{"formula": "Zn(C₂H₅)₂* + IrCl(CO)₃* → Zn(C₂H₅)₂Cl* + Ir(CO)₃* on Ir(111)", "xc": "rev-vdW-DF2", "remark": "a reactant or product has no intact minimum; further bonds break past the saddle", "Ir-Cl bond length in the transition state (breaking bond) [angstrom]": 2.78, "zinc-chlorine distance in the activated complex (bond being formed) [angstrom]": 3.09, "magnitude of the TS imaginary frequency with the slab atoms held fixed [1/cm]": 17, "net Bader charge on the adsorbate in the activated complex [e]": -0.22, "change in forward activation energy on including zero-point energy [eV]": 0.00}
{"formula": "La₃Sn₄", "sg": "Cmcm", "case": "crystal structure from r²SCAN, cell edges a, b, c in order of increasing length", "xc": "r2SCAN + SOC", "ballistic conductance per unit area across the (001) plane [×10¹⁵ S/m²]": 0.212, "ballistic conductance per unit area across the (100) plane [×10¹⁵ S/m²]": 0.206, "ballistic conductance per unit area across the (010) plane [×10¹⁵ S/m²]": 0.149, "ballistic conductance per unit area across the (110) plane [×10¹⁵ S/m²]": 0.203, "ballistic conductance per unit area across the (101) plane [×10¹⁵ S/m²]": 0.209, "ballistic conductance per unit area across the (011) plane [×10¹⁵ S/m²]": 0.170}
{"formula": "V_O near the SiO₂/4H-SiC(11-20) interface", "case": "0.0 Å into the amorphous SiO2 from interface 1, total charge 0, reaction: Si-Si + H2 → Si-H + H-Si", "xc": "HSE06 + transition-state theory with a kT/h prefactor", "remark": "one path at one site in one model; may include a change elsewhere in the stack; not checked against measurements", "base-10 logarithm of the reverse rate constant (s⁻¹) including zero-point energy at 125 °C": -9.2, "base-10 logarithm of the reverse rate constant (s⁻¹) including zero-point energy at 400 °C": 0.1}
{"formula": "porous organosilicate glass (SiCOH) with two methyl groups to three Si (modelled as Si27C18O45H54)", "case": "reaction Si-CH3 + HF → Si-F + CH4 of one molecule with one Si-CH3 bond, at one 1.84 Å bond picked as typical, with the attacked Si bonded to 3 O and 1 C, and the leaving C to 3 H and 1 Si at angles of 110°, 111° and 112° to the bond", "xc": "r2SCAN+rVV10", "remark": "barely checked against measurements; the glass is a bond-switching model; probably about 0.2 eV too low, to judge by coupled cluster on molecules", "barrier height ΔE‡ relative to the infinitely separated molecule and glass [eV]": 1.40, "energy barrier relative to the most stable pre-reaction complex at the bond [eV]": 1.90}
{"formula": "second transition state in the aqueous cleavage of the Si-O bond of Si(CH3)3-OSiH3 (a cluster model of a low-k organosilicate) by F⁻ with NH4⁺", "case": "3 further explicit waters, etchant at 1 mol/L, its parts already together, associative path; at this point: Si-O breaks", "xc": "B3LYP-D4/C-PCM", "silicon–oxygen separation along the bond to the leaving group [angstrom]": 2.354, "magnitude of the imaginary frequency ν‡ [1/cm]": 106}
{"formula": "NiAl", "sg": "Pm-3m", "case": "freestanding 0.74-nm-thick (111)-oriented thin film, 9 atomic planes, Al termination on each side, ordered N adsorption on the top surface at 7.1 atoms nm⁻²", "xc": "r²SCAN", "adsorbate height h_N measured from the film's topmost atom [angstrom]": 0.20, "minimum distance between adsorbed N and its nearest Ni neighbor [angstrom]": 1.90, "minimum distance between adsorbed N and its nearest Al neighbor [angstrom]": 2.01}
{"formula": "a-InGaO (In:Ga = 2:1)", "case": "In atom (neighbours O at 2.04, 2.07, 2.16, 2.19 and 2.28 Å; nearest metal In at 3.07 Å; 2.52 Å from the defect) at an O vacancy (charge +1; the missing O was bonded to 2 In and 2 Ga; nearest metals Ga at 1.8 Å, In at 2.5 Å, Ga at 2.6 Å, In at 2.8 Å and Ga at 3.4 Å)", "xc": "LAK on r2SCAN geometries", "remark": "a learned potential made the glass; it may ionize in a larger cell; this form is never the stable one in HSE06", "s contribution to the local spin moment in the PAW sphere [electrons]": 0.005, "spin-up minus spin-down p occupancy of the atom's PAW sphere [electrons]": 0.006, "atomic d spin population ρd within the PAW radius [electrons]": 0.006}
{"formula": "N overlayer of adatoms on Al-terminated Al₃Ta(110)", "case": "slab cell with a surface area of 1.4 nm²", "xc": "r2SCAN+rVV10//rev-vdW-DF2", "remark": "not checked against measurements; may be too high, as it was run without spin", "average formation energy per adsorbed species at 0.7 per square nanometre, relative to N₂ in the gas phase [eV]": -0.86, "average formation energy per adsorbed species at 2.2 per square nanometre, relative to N₂ in the gas phase [eV]": -1.00}
{"formula": "low-density non-crystalline InGaZnO₄ (mass density 4.75 g/cm³)", "case": "In atom (bonded to 5 O at 2.06 to 2.20 Å), quenched sample no. 5, free of defects", "xc": "LAK on r2SCAN geometries", "remark": "such values missed their lab check, which had only other elements; a learned potential made the glass; the sign means little, as η is near 1", "C_Q(¹¹⁵In) [MHz]": 178}
{"formula": "SrTiO₃", "sg": "Pm-3m", "case": "cubic perovskite structure, in tension along [110], other stresses relaxed", "xc": "r²SCAN", "remark": "in r2SCAN the structure is unstable, or nearly so, even before it's strained; run without spin, though a magnetic state lies lower at the highest stress", "ε_trans (⊥ load, ⊥ [001]) at ε_axial = +30% [%]": -1.5, "ε_trans (⊥ load, ⊥ [001]) at ε_axial = +32.5% [%]": -1.4, "ε_trans (⊥ load, ⊥ [001]) at ε_axial = +35% [%]": -1.2, "ε_trans (⊥ load, ⊥ [001]) at ε_axial = +37.5% [%]": -1.1, "ε_trans (⊥ load, ⊥ [001]) at ε_axial = +40% [%]": -1.1, "ε_trans (⊥ load, ⊥ [001]) at ε_axial = +42.5% [%]": -1.1}
{"formula": "unsupported (001) nanosheet comprising 6 cationic layers of m-HfO₂ (P21/c)", "case": "HF coverage of 1 per 26 Å² on each side", "xc": "r2SCAN+rVV10", "remark": "not checked against measurements", "avg. bond length (cation layer no. 1 from the surface, top/bottom avg.) [angstrom]": 2.101, "avg. bond length (cation layer no. 2 from the surface, top/bottom avg.) [angstrom]": 2.123, "avg. bond length (cation layer no. 3 from the surface, top/bottom avg.) [angstrom]": 2.125}
{"formula": "hydrogen loss from adsorbed NH₃ (NH₃* → NH₂* + H*) on the Ni/Si-terminated NiSi(010) slab with bulk axes b < a < c", "xc": "r2SCAN+rVV10//rev-vdW-DF2", "remark": "not checked against measurements", "reaction energy at infinite separation of the adsorbed species [eV]": -0.40}
{"formula": "cubic In₂O₃", "case": "interstitial F neighboring N replacing O (Fᵢ–N_O), charge -1, spin 1/2, about C1 symmetry, nucleus: In with 1 N at 2.13 Å and 5 O at 2.18 to 2.23 Å, 2.13 Å from the atom with the most spin", "xc": "HSE", "remark": "a lower, rearranged state exists; the isotropic part lacks core polarization", "A_iso(¹¹⁵In) [MHz]": -203, "¹¹⁵In dipolar hyperfine coupling T (A∥ = A_iso + 2T) [MHz]": -1.92}
{"formula": "NO adsorbed on Ru(10-11)", "case": "slab cell with a surface area of 0.93 nm²", "xc": "r2SCAN+rVV10//rev-vdW-DF2", "remark": "a forced packing, past saturation", "average adsorption energy per adsorbate at a coverage of 16.2 nm⁻² (negative if bound) [eV]": -2.15}
{"formula": "phosphorus-doped oxide (PSG) with 1 P per 8 Si (Si₃₂P₄O₇₄ cell)", "case": "reaction Si-O + HCl → Si-Cl + H-O of one molecule with one Si-O bond, single reaction site picked for a low TS: breaking bond 1.63 Å, first shell of attacked Si 4 O, first shell of leaving O 2 Si, angle at leaving atom 127°", "xc": "transition-state theory on r2SCAN+rVV10", "remark": "not checked against measurements; the glass is a bond-switching model; rough, as the saddle's unstable mode wasn't resolved; no tunnelling or back reaction", "log10 of the attempt frequency in s⁻¹ at 900 °C, including the zero-point energy factor": 11.6}
{"formula": "diamond cubic Si", "sg": "Fd-3m", "case": "Au on Si's site next to N on Si's site, charge -1, spin 1/2, about Cs symmetry, nucleus: Au with 3 Si at 2.36 to 2.38 Å, part of the defect and with the most spin", "xc": "HSE", "integrated spin magnetization in the atom's Voronoi volume [electrons]": 0.208, "atomic s spin population ρs (PAW sphere) [electrons]": -0.004, "site-projected net spin of p character (PAW sphere) [electrons]": 0.086, "Nd↑ − Nd↓ in the atom's PAW sphere [electrons]": 0.052}
{"formula": "amorphous In-Zn oxide (In:Zn = 1:1)", "case": "O atom (bonded to 3 In and 1 Zn; 3.15 Å from the defect) at an O vacancy (charge 0; the missing O was bonded to 3 In and 1 Zn; nearest metals Zn at 1.8 Å, In at 2.0 Å, In at 2.5 Å, In at 2.7 Å and Zn at 2.8 Å)", "xc": "r²SCAN", "remark": "not checked against measurements; a learned potential made the glass; with the core hole its sign may differ", "initial-state chemical shift of the O 1s binding energy from its mean in the defect-free film [eV]": 0.14, "O 1s BE shift (initial state only, same atom, defective minus pristine) [eV]": 0.02}
{"formula": "PF₃(ads) on CN-precovered Rh(111) with a CN areal density of 2.0 × 10^14 cm⁻²", "case": "slab cell with a surface area of 1.01 nm²", "xc": "RPBE//rev-vdW-DF2", "remark": "the same calculation in rev-vdW-DF2 missed its lab check on clean surfaces", "adsorption energy ΔE_ads (exothermic negative) [eV]": -1.13, "weakening of adsorption relative to the clean surface (positive if weaker) [eV]": 0.07}
{"formula": "polar dissociation of an isolated H₂Se molecule to SeH⁺ and H⁻ by electron impact", "xc": "ωB97M-V//ωB97X-D3(BJ)", "remark": "not checked against measurements", "Eth (thermochemical, 0 K) [eV]": 12.27}
{"formula": "gas-phase ion-pair formation e⁻ + AlH(vinyl) → Al(vinyl)⁺ + H⁻ + e⁻", "xc": "r2SCAN-D4//ωB97X-D3(BJ)", "remark": "not checked against measurements", "Eth (thermochemical, 0 K) [eV]": 9.11}
{"formula": "fivefold-coordinated site on ScF₃(100)", "case": "reaction Sc(PMe3)* + PMe3(g) → Sc(PMe3)2* at a top Sc atom (originally bonded to 5 F), 1.62 nm² slab cell", "xc": "rev-vdW-DF2//r2SCAN+rVV10", "remark": "not checked against measurements; a state may be metastable; includes a rearrangement of the surface", "ligand uptake energy (negative = exothermic) [eV]": 0.96}
{"formula": "gaseous In(OH)", "case": "name: hydroxoindium", "xc": "PBE0-D3(BJ)//ωB97X-D3(BJ)", "remark": "not checked against measurements", "ionization energy without geometry relaxation [eV]": 9.02, "adiabatic ionization potential [eV]": 8.97}
{"formula": "Ga₂O₃ in the amorphous state", "case": "O atom (bonded to 3 Ga; 3.72 Å from the defect) at an O vacancy (charge +2; the missing O was bonded to 3 Ga; nearest metals Ga at 2.4 Å, Ga at 2.4 Å, Ga at 3.0 Å, Ga at 3.2 Å and Ga at 3.5 Å)", "xc": "r²SCAN", "remark": "not checked against measurements; a learned potential made the glass; includes a lasting rearrangement of the glass; without the cell's charged background, about 0.2 eV higher per unit of positive charge; with the core hole its sign may differ", "initial-state chemical shift of the O 1s binding energy from its mean in the defect-free film [eV]": -0.51, "O 1s BE shift (initial state only, same atom, defective minus pristine) [eV]": 0.09}
{"formula": "TiN(100) (bare) vs. a-Si₃N₄ (NH₂: 4.3 nm⁻², NH: 4.3 nm⁻²)", "case": "initial uptake of bis(ethylcyclopentadienyl)ruthenium after the inhibitor dichlorodimethylsilane (100 Pa; a full layer wherever it stays), under 10 Pa of precursor", "xc": "transition-state theory on optB88-vdW//r2SCAN+rVV10 (no better than guessing on published processes)", "remark": "r2SCAN+rVV10 missed its lab check on sticking probabilities; first steps on ideal surfaces, not a film's selectivity; one patch of a glass that a learned potential made; the limits are for a further step that takes 1 s or no time; the slab has a lower form; this approach missed its lab check on selectivity; uptake on Si3N4 may be too high; uptake on TiN(100) may be too high", "lower limit of the base-10 logarithm of the rate of uptake on TiN(100) relative to that on Si₃N₄ at 250 °C": 28.1, "lower limit of the base-10 logarithm of the rate of uptake on TiN(100) relative to that on Si₃N₄ at 350 °C": 23.7, "upper end of the estimated range of log10 of the TiN(100)-to-Si₃N₄ uptake rate ratio at 250 °C": 30.5, "upper end of the estimated range of log10 of the TiN(100)-to-Si₃N₄ uptake rate ratio at 350 °C": 25.7}
{"formula": "amorphous indium tin oxide (In:Sn = 9:1 in atomic ratio) with interstitial hydrogen", "case": "In–H–In bridge in charge state 0, bonds of 2.15 and 2.19 Å, min. H···O separation 2.26 Å", "xc": "r²SCAN", "remark": "a learned potential made the glass", "H Bader charge [e]": -0.08}
{"formula": "the gas-phase dissociation TiClBr → TiCl + Br", "xc": "CCSD(T)//ωB97X-D3(BJ)", "remark": "not checked against measurements", "bond dissociation energy at 0 K [eV]": 4.49}
{"formula": "Si₃Ge (P-4m2) at a substitutional As doping level of 1.5×10²¹/cm³ (12.5% of Ge positions)", "case": "ordered alloy, periodic dopants in charge state q = 0, undoped lattice parameters from r2SCAN, w/o SOC", "xc": "LAK on r2SCAN geometries", "remark": "the same calculation in HSE06 missed its lab check", "calculated band gap change of the undoped host at the same electron concentration in a jellium background [eV]": 0.001}
{"formula": "clean Cu(111) surface", "case": "reaction [C6H4N3]* + Hf(NMe2)4 → NMe2* + [C6H4N3]Hf(NMe2)3* (Hf(NMe2)4 = tetrakis(dimethylamido)hafnium) at a full inhibitor layer of benzotriazole (bound by benzotriazole → C6H4N3* + ½ H2; 4.7 per nm²), less one molecule per cell,, in-plane cell area 1.48 nm²", "xc": "r2SCAN+rVV10", "remark": "an unconfirmed saddle", "shorter reacting Hf-N distance at the transition state [angstrom]": 2.46, "longer reacting Hf-N distance at the transition state [angstrom]": 3.18, "shorter reacting N-Cu distance at the transition state [angstrom]": 1.97, "longer reacting N-Cu distance at the transition state [angstrom]": 2.78}
{"formula": "surface dissociation step Al(CH₃)F* + * → Al(CH₃)* + F* on Al/Co-terminated CoAl(110)", "xc": "harmonic transition-state theory on rev-vdW-DF2", "remark": "this method missed its lab check on barriers", "log10 of the forward rate constant in s⁻¹ at 200 °C": 6.5, "log10 of the forward rate constant in s⁻¹ at 300 °C": 7.7, "log10 of the forward rate constant in s⁻¹ at 400 °C": 8.4, "log10 of the reverse rate coefficient in s⁻¹ per surface site at 300 °C, for unit coverages of the reacting species": 12.1}
{"formula": "initially clean TiN(100) after adsorption of 8.4 O atoms per nm²", "case": "removal of one surface atom as NO(g), 0.71 nm² slab cell", "xc": "r2SCAN+rVV10", "remark": "not checked against measurements; a rebuilt layer, which a real surface needn't reach; an upper bound; the slab may be too thin", "removal energy at the easiest site found, with any ligands taken from the surface [eV]": 5.25}
{"formula": "amorphous multicomponent oxide with In, Ga and Zn cations in a mole ratio of 4:1:1", "case": "Zn atom (bonded to 4 O; 2.71 Å from the defect) at an O vacancy holding two H (charge +2; as one H on metal and a hydroxyl; the missing O was bonded to 3 In and 1 Ga; nearest metals In at 2.2 Å, In at 2.2 Å, In at 2.3 Å, Ga at 2.4 Å and In at 3.1 Å)", "xc": "HSE06 on r2SCAN geometries", "remark": "such values missed their lab check; a learned potential made the glass", "electric quadrupole interaction constant C_Q(⁶⁷Zn) [MHz]": 15.8}
{"formula": "methylated amorphous SiO2 (a model of SiOCH), with 2.8 Si-CH3 and 1.4 OH per nm²", "case": "reaction O-H* + Ru(acac)3 → O-Ru(acac)2* + Hacac (Ru(acac)3 = tris(acetylacetonato)ruthenium) at a full inhibitor layer of acetic acid (bound by AcOH + OH* → C2H3O2* + H2O; 0.7 per nm²), 1.45 nm² cell, gas at 10 Pa", "xc": "transition-state theory on rev-vdW-DF2//r2SCAN+rVV10", "remark": "not checked against measurements; one patch of a glass that a learned potential made; the slab may have a lower form; with estimated vibrations", "log kb (base 10, backward reaction, s⁻¹) at 250 °C": 2.2, "Ea for desorption of the gaseous product (Arrhenius, 250 °C) [eV]": 1.15, "log10 k_des (k_des in s⁻¹) for the gaseous product at 250 °C": 6.7, "log10 of the reaction probability per surface collision at 250 °C": -23.2}